{"formula": "C adatom on Ir(100)", "xc": "rev-vdW-DF2", "shortest bond from adsorbate C to surface Ir [Å]": 2.04}